First-principles data

Crystal & Symmetry & System & Theory & Remark & Result \\
\hline
Fe2CoNi & Pmm2 & - & r2SCAN+rVV10 & - & magnetization M 1.96 μ_B/atom \\
V$_2$Fe$_7$Pb$_4$O$_{17}$ & P1, #1 & - & PBE+U & - & volume 13.4 Å³ per atom \\
YMg & Pm-3m, #221 & on the lattice of YZn & DFT (PBEsol) & - & mean nearest-neighbour (NN) spacing 3.046 Å; mean Mg-site bond distance (CN = 8) 3.046 Å \\
Cd2BeSe3 & P3m1 & - & DFT (PBEsol) & - & mass density 5.362 g/cm^3; mean nearest-neighbour (NN) spacing 2.429 Å; cell length a 4.061 Å; c-axis length 10.21 Å; mean Be-site bond distance (CN = 4) 2.363 Å \\
Sc$_5$N$_4$P & I4/m, #87 & +0.75% biaxial strain in the (001) plane & PET-MAD-S 1.6 (machine-learned potential) & - & ΔE vs. the undeformed cell 1.750 meV per atom; mean in-plane stress (negative in compression) 2.892 GPa \\
ordered Ga$_{0.75}$Al$_{0.25}$As & Pmm2, #25 & -1% biaxial strain in the (100) plane & PET-OMAD-S (machine-learned potential) & - & volume 22.5 Å³ per atom \\
Cu2CdSnO4 & P-3m1 & -3% uniaxial strain along [1-100] & DFT (PBEsol) & - & degree of spin polarisation around E$_F$ -33.76 %; largest single-site spin moment (m$_{max}$) 0.174 Bohr magnetons; ΔE vs. the undeformed cell 3.827 meV per atom; tension-positive uniaxial stress -2.614 GPa \\
Ag$_2$CoGeO$_4$ & Pc, #7 & - & PBE+U & - & largest single-site spin moment (m$_{max}$) 2.690 Bohr magnetons \\
BiAlO3 & R3m & - & PW91 & - & volume 11.5 Å³ per atom \\
Zn2SSe & P3m1 & -0.75% biaxial strain in the (0001) plane & DFT-LDA & - & lowest zone-center optical phonon frequency (negative if imaginary) 58.54 1/cm; direction-averaged optical dielectric constant 6.656; zero-frequency electronic refractive index (directional average) 2.580 \\
Cs$_2$Ag$_2$TiTe$_4$ & P4$_2$/mcm, #132 & - & DFT-LDA & - & volume 33.3 Å³ per atom \\
defect chalcopyrite ZnGa2S4 & I-4 & +0.5% uniaxial strain along [100] & DFT (PBEsol) & - & volume 20.4 Å³ per atom \\
Pb$_6$S$_5$Se & P-3m1, #164 & - & RPBE & doubtful & hole effective mass (harmonic mean over directions) 0.146 m0 \\
TaMoIn$_6$ & P4/mmm, #123 & - & PBE+rVV10L & - & magnetization M 0.12 μ_B/atom \\
In5GaN6 & P31m & +3% uniaxial strain along [1-100] & PET-OMAD-S (machine-learned potential) & - & ΔE vs. the undeformed cell 6.338 meV per atom; tension-positive uniaxial stress 4.617 GPa \\
Si$_2$GeO$_6$ & C2, #5 & +0.75% uniaxial strain along [100] & DFT (PBE) & - & computed E$_g$ 4.54 eV \\